Calculated properties

Q: What does DFT-HSE06 give for C15 NbCr2 (Fd-3m) (+0.5% biaxial strain in the (001) plane) (remark: without LO-TO splitting)?
A: The highest zone-center phonon frequency is 416 cm⁻¹.

Task: estimate the CHGNet 0.3.0 (machine-learned potential) result for CrTiSi3C5 (P3m1) (+0.5% biaxial strain in the (0001) plane).
Answer: volume 11 Å³ per atom